DFT results

an intermediate of the gas-phase protolysis NbBr5 + N2H4 → Nb(NH2NH)Br4 + HBr, singlet, whose only reacting bonds are the old H-N and the new Nb-N by PBE0-D3(BJ)//ωB97X-D3(BJ) (remark: not checked against measurements) → ΔH_298 with respect to the isolated reactants -47.7 kJ/mol
single K atom on free-standing ML h-BN with an N-rich 5-7 tilt grain boundary (N-N bonds, misorientation 21.8°) by rev-vdW-DF2 on r2SCAN+rVV10 geometries (remark: the same calculation in r2SCAN+rVV10 missed its lab check) → −ΔE_ads at the most stable site, relative to the free atom 0.24 eV, saddle-point energy for permeation relative to the free atom 6.89 eV, energy of the lowest-energy site referenced to the adatom on the pristine sheet -0.02 eV, energy at the top of the pass-through path measured from the adatom state on the pristine monolayer 7.10 eV
amorphous InGaZnO4 of low density (4.75 g/cm³), O atom (bonded to 2 In and 1 Ga; 3.28 Å from the defect) at an O vacancy (charge +2; the missing O was bonded to 2 In and 1 Zn; nearest metals Zn at 2.4 Å, Zn at 2.8 Å, In at 2.9 Å, Ga at 3.9 Å and Zn at 4.0 Å) by HSE06 on r2SCAN geometries (remark: such values missed their lab check; a learned potential made the glass; includes a lasting rearrangement of the glass) → ¹⁷O NMR quadrupolar coupling parameter C_Q 6.05 MHz
Ag (space group Fm-3m), unsupported (111) film with a thickness of 2.37 nm, made, 10-atomic-layer-thick film by PBEsol on rescaled r2SCAN geometries (remark: not checked against measurements) → E − E_bulk per atom at 0 K 0.088 eV per atom, excess energy per unit nominal surface area at 0 K 1.00 J m-2
vapor-phase conversion of Hf(CH3O)4 and AlH3 into HfH(CH3O)3 and AlH2(CH3O) by exchange of ligands by PW6B95-D3(BJ)//ωB97X-D3(BJ) (remark: not checked against measurements) → ΔrH(298 K) 23.3 kJ/mol
thin melt-quenched Ru cap on face-centered cubic Ir(111), 31 atoms/nm² layer, averaged over 2 samples, 102 Å² surface cell by PBEsol + spin-orbit coupling + Boltzmann transport (remark: the same calculation in r2SCAN missed its lab check; a learned potential made the layer; so thin a layer can crystallize, which makes the result depend on the cell) → non-specularity 1 − p of electron scattering (0 if specular) 0.481, Δρ·d per surface, thick-film limit 3.00 μΩ cm nm
gas-phase reaction In(NMe2)3 + H2S → In(NMe2)2(SH) + HNMe2 by r2SCAN-D4//PBE0-D3(BJ) (remark: not checked against measurements) → ΔH_rxn at 298 K -90.2 kJ/mol
diffusion of the Al vacancy along the coincidence interface of CoAl(110) with Si-terminated 3C-SiC(111), 8:11 supercell match, relative rotation 12.4°, with the strain (3.1% and -3.3%) applied to SiC by RPBE (remark: the same calculation in r2SCAN missed its lab check; an idealized interface; the host has moments that may be an artifact; not relaxed in its magnetic state; the interface was relaxed in a higher electronic state) → E_seg relative to the same defect in bulk CoAl (negative = bound) -0.82 eV
SiHCl2/C49-TiSi2(021) (Si-terminated, a < c < b) by RPBE//rev-vdW-DF2 (remark: the same calculation in rev-vdW-DF2 missed its lab check) → formation energy relative to HCl(g), SiH4(g) and H2(g) -1.60 eV
the gas-phase reaction Ru(chd)(CO)2 + HOSiH2OSiH2OH → RuH(OSiH2OSiH2OH)(chd)(CO)2, second reactant: a molecular model of a pair of neighbouring silanols; surface modeled: silica; chd: 1,3-cyclohexadiene by transition-state theory with Eckart tunneling on ωB97M-V//ωB97X-D3(BJ) (remark: not checked against measurements; a proton relay through the neighboring OH wasn't searched, and can be far lower) → log₁₀ of the rate coefficient in cm³ molecule⁻¹ s⁻¹ at 100 °C in the high-pressure limit -25.2, log₁₀ of the rate coefficient in cm³ molecule⁻¹ s⁻¹ at 200 °C in the high-pressure limit -23.5, log₁₀ of the rate coefficient in cm³ molecule⁻¹ s⁻¹ at 300 °C in the high-pressure limit -22.3, log₁₀ of the rate coefficient in cm³ molecule⁻¹ s⁻¹ at 400 °C in the high-pressure limit -21.4
gas-phase dissociation AlCl(NEtMe) → Al(NEtMe) + Cl by CCSD(T)//ωB97X-D3(BJ) (remark: not checked against measurements) → dissociation energy at 0 K 3.29 eV
the reaction Al(CH3CH(CH2)CH3)3Cl* + RhCl2* → Al(CH3CH(CH2)CH3)2Cl* + Rh(CH3CH(CH2)CH3)Cl2* on Al/Rh-terminated RhAl(110) by harmonic transition-state theory on rev-vdW-DF2 (remark: this method missed its lab check on barriers; an adsorbate has partly split; a much lower path may exist; further bonds break past the saddle) → log10 kb (s⁻¹ per site, unit coverages) at 300 °C -5.1
antipolar orthorhombic Pbca ZrO2 with a strontium cation fraction of 3.12% and a compensating oxygen-vacancy concentration of 1.56% of O sites, in-plane cell vectors of the polar phase's (001) plane scaled by +3% biaxial strain, own orientation of lowest energy, one special quasi-random Zr31SrO63 cell by HSE06 on r2SCAN+rVV10 geometries (remark: not checked against measurements) → calculated band gap Eg (counting any defect levels) 5.25 eV
a-In2O3, O atom (neighbours In at 2.08 Å (which has 5 O), In at 2.15 Å (6 O), In at 2.15 Å (6 O); 3.3 Å from the defect) at an O vacancy holding one H (charge +1; as H on metal; the missing O was bonded to 3 In; nearest metals In at 2.3 Å, In at 2.7 Å, In at 2.8 Å, In at 2.8 Å and In at 3.6 Å) by LAK on r2SCAN geometries (remark: such values missed their lab check; a learned potential made the glass) → ¹⁷O NMR quadrupolar coupling parameter C_Q 5.09 MHz, quadrupolar asymmetry parameter ηQ 0.34
orthorhombic Pca2_1 ZrO2 doped with Si on 6.25% of the cation sites, with uncompensated vacancies on 3.12% of the O sites, zero stress, single Zr30Si2O62 SQS, single domain, axis 1 ∥ long axis, axis 3 ∥ P (fluorite reference) by r2SCAN+rVV10 (remark: not checked against measurements) → elastic stiffness coefficient c44 (Voigt notation) 78 GPa, elastic stiffness coefficient c55 (Voigt notation) 56 GPa, elastic stiffness coefficient c66 (Voigt notation) 93 GPa
bare Ru(0001) surface, reaction Ta(NtBu)(NMe2)3 → Ta(NtBu)(NMe2)2* + NMe2* (Ta(NtBu)(NMe2)3 = (tert-butylimido)tris(dimethylamido)tantalum) at a full inhibitor layer of aniline (bound by aniline → C6H6N* + ½ H2; 1.9 per nm²), less one molecule per cell,, A = 1.57 nm² per cell by r2SCAN+rVV10 → Bader partial charge on the reacting Ru atom in the transition-state structure -0.09 e, Bader partial charge on the reacting Ta atom in the transition-state structure 2.23 e, Bader partial charge on the reacting N atom in the transition-state structure -1.11 e